Task: estimate the DFT-r2SCAN result for cobalt germanide (Co7Ge) (space group Fm-3m).
Answer: density 9.013 g/cm³, mean nearest-neighbour (NN) spacing 2.509 Å, unit-cell parameter a 7.097 Å and mean distance d_avg of the 12 nearest atoms from the Ge site 2.509 Å